Calculated properties

## Ag2O7Ta2 (space group Fd-3m)
r²SCAN results
number of 4d electrons per silver atom in filled states: 9.5
normalized first moment of the occupied Ag 4d projected density of states about E_F: -2.29 eV
number of 5d electrons per tantalum atom in filled states: 2.3
normalized first moment of the occupied Ta 5d projected density of states about E_F: -3.92 eV
number of 2p electrons per oxygen atom in filled states: 4.9
normalized first moment of the occupied O 2p projected density of states about E_F: -2.46 eV

## Sc3CoSn (space group P63/mmc)
r²SCAN results
Fermi-level DOS projected onto Sc 3d orbitals (per eV per Sc atom): 0.29
Fermi-level DOS projected onto Co 3d orbitals (per eV per Co atom): 0.11
Fermi-level DOS projected onto Sn 5s orbitals (per eV per Sn atom): 0.007
Fermi-level DOS projected onto Sn 5p orbitals (per eV per Sn atom): 0.16

## Hf2Ir5Pt (space group Pbam)
r²SCAN results
spectral position of the reflectivity minimum: 470 nm
reflectance at the dip minimum: 44 %

## CuMn4S8 (space group F-43m)
r²SCAN results
formation enthalpy: -0.78 eV atom⁻¹

## Cl8HgMn4 (space group C2/m)
r2SCAN+U results
DOS effective mass m_d* of the conduction band: 5.4 m_e
conduction-band effective DOS at 300 K: 3.2e+20 cm⁻³
energy distance to the next-lowest conduction band with the same spin orientation: 0.16 eV
energy separation to the opposite-spin conduction band minimum: 0.01 eV
effective hole mass: 1.4 m_e
valence-band density-of-states effective mass: 5.3 m_e

## Ga13In3 (space group Pmm2)
r²SCAN results
formation enthalpy: 0.09 eV atom⁻¹

## Au4La2MgSi3 (space group P-4m2)
r²SCAN results
spectral position of the reflectivity minimum: 720 nm
reflectance at the dip minimum: 45 %

## Ir2RuSc4 (space group R-3m)
r²SCAN results
mean atoms-in-molecules (AIM) charge on Sc: 1.52 e
mean atoms-in-molecules (AIM) charge on Ru: -1.25 e
mean atoms-in-molecules (AIM) charge on Ir: -2.42 e

## FeMnTiW (space group F-43m)
r²SCAN results
calculated SOC-corrected band gap: 0.00 eV

## Mg2AgAl (space group Amm2)
r²SCAN results
mean atoms-in-molecules (AIM) charge on Mg: 1.49 e
mean atoms-in-molecules (AIM) charge on Ag: -1.98 e
mean atoms-in-molecules (AIM) charge on Al: -1.01 e

## B4La2PtRh4 (space group Fmmm)
r²SCAN results
average Bader volume of La: 19.9 Å3
average Bader volume of Rh: 16.2 Å3
average Bader volume of Pt: 20.1 Å3
average Bader volume of B: 8.7 Å3

## CoIr5 (space group Amm2)
r²SCAN results
largest sphere-integrated spin magnetic moment: 2.13 μ_B

## BaCu2Zn5 (space group Immm)
r²SCAN results
principal component of the electric field gradient at the barium site: -5.97 ×10²¹ V/m²
Ba quadrupolar asymmetry parameter η_Q: 0.75
magnitude of the Ba quadrupole coupling constant: 34.0 MHz
highest pure quadrupole resonance frequency of barium: 18.6 MHz
principal component of the electric field gradient at the copper site: 0.51 ×10²¹ V/m²
Cu quadrupolar asymmetry parameter η_Q: 0.92

## Ac2Cs3PrTe6 (space group C2/m)
r2SCAN+rVV10 results
effective electron mass in the b direction: 0.45 m_e
electron effective mass at 3° from the a axis: 0.46 m_e
electron mass 3° off the ab-plane normal: 0.63 m_e

## Fe3MnNb8O24 (space group P1)
r2SCAN+U shifted to the HSE06 gap results
zero-frequency electronic refractive index: 2.32
ε_∞: 5.37
589 nm refractive index: 2.44
optical birefringence (λ → ∞): 0.104
birefringence at 589 nm: 0.142
lowest photon energy with direct absorption coefficient α_dir ≥ 1 μm⁻¹: 2.58 eV

## BaPtZn2Sn (space group I4mm)
r²SCAN results
width of the hyperbolic region: 0.00 eV
average interband contribution to Im(ε) in the 800–2500 nm range: 30

## Cl4I2Zn3 (space group P-4m2)
r2SCAN+rVV10 results
E_hull: 36 meV per atom
cohesive energy: 2.60 eV atom⁻¹
density: 3.98 g/cm^3
formation energy E_f calculated with spin–orbit coupling (SOC): -1.132 eV atom⁻¹

## F6NaPtRb (space group P312)
r²SCAN results
principal component of the electric field gradient at the rubidium site: -3.77 ×10²¹ V/m²
Rb quadrupolar asymmetry parameter η_Q: 0.00
magnitude of the Rb quadrupole coupling constant: 12.2 MHz
highest pure quadrupole resonance frequency of rubidium: 6.09 MHz
principal component of the electric field gradient at the sodium site: 0.75 ×10²¹ V/m²
Na quadrupolar asymmetry parameter η_Q: 0.00

## FeNaO8Se2 (space group C2/m)
r2SCAN+U shifted to the HSE06 gap results
zero-frequency electronic refractive index: 1.80
ε_∞: 3.25
589 nm refractive index: 1.85
optical birefringence (λ → ∞): 0.015
birefringence at 589 nm: 0.009
Abbe number V_d: 24

## Ag2LiO4Pu (space group P2/m)
HSE06 results
calculated band gap E_g: 2.50 eV

## Ag3Pt3Te8 (space group R-3m)
r2SCAN+rVV10 results
distance between the nearest platinum and tellurium atoms: 2.70 Å
distance between the nearest silver and tellurium atoms: 2.72 Å

## C2GeInTa4 (space group P-6m2)
r²SCAN results
number of 4s electrons per germanium atom in filled states: 1.3
normalized first moment of the occupied Ge 4s projected density of states about E_F: -9.39 eV
number of 4p electrons per germanium atom in filled states: 2.9
normalized first moment of the occupied Ge 4p projected density of states about E_F: -3.65 eV
number of 2p electrons per carbon atom in filled states: 3.3
normalized first moment of the occupied C 2p projected density of states about E_F: -5.29 eV

## NbSn3 (space group Imm2)
r²SCAN results
volume-normalized absorption cross section of a small nanosphere in water (400–700 nm): 7.5 μm²/μm³
volume-normalized absorption cross section of a small nanosphere in water (700–1350 nm): 4.4 μm²/μm³

## antifluorite diiridium phosphide
r²SCAN results
Fermi-level DOS projected onto Ir 5d orbitals (per eV per Ir atom): 0.26
Fermi-level DOS projected onto P 3p orbitals (per eV per P atom): 0.10